Simulation summary

CaY2Al9 (space group R-3m)
functional: DFT (PBEsol)
lowest zone-center optical phonon frequency (negative if imaginary): 108.9 cm⁻¹
phonon resistivity ρ$_{ph}$ perpendicular to c at room temperature: 32.14 μΩ·cm
c-axis ρ$_e$-ph at room temperature: 40.66 μΩ·cm
electron-phonon mass enhancement parameter λ: 0.351
electron MFP at room temperature: 6.640 nm

BeCN$_2$ (space group I$\bar{4}$m2)
functional: DFT (r2SCAN)
lowest zone-center optical phonon frequency (negative if imaginary): 366.2 cm⁻¹